DFT (r2SCAN) gives orthorhombic ordered Rb0.5Na2.5As (010) (space group Immm) (8.9 Å slab) a γ_surf of 0.29 J/m2. DFT (PBEsol) gives tetragonal Nb5Mo4Cu (110) (space group P4/mmm) (9.1 Å slab) a γ_surf of 2.69 J/m2. r²SCAN+SOC gives tetragonal Hf3RuPd2 (110) (space group P4/mmm) (4.5 Å slab) (remark: doubtful: it includes the strain energy of another functional's geometry) a γ_surf of 1.68 J/m2. PET-OMat-S (machine-learned potential) predicts that the (111) surface of Y2FeGa6 (space group Fm-3m) (9.9 Å film) has a γ_surf of 0.98 J/m2.